{"formula": "ordered W0.5Mo0.5Te1.25Se0.75", "case": "two-dimensional (2D) nanosheet", "xc": "PBEsol", "mixing energy relative to isostructural WMoTe4 and WMoSe4 sheets [meV atom⁻¹]": 10.77}